DFT results

Formula, Space group, Theory, Lowest optical phonon frequency at Γ (imaginary shown as negative) [cm^-1]
AgAs2Ba2Li, P-6m2, N12, 61.29
HfInSn, Cmcm, PET-MAD-S 1.6 (machine-learned potential), 50.04
BeS4Te2Zn5, P3m1, PET-MAD-S 1.6 (machine-learned potential), 35.72
InBPSb, Pmmm, PET-OMAD-S (machine-learned potential), -137.8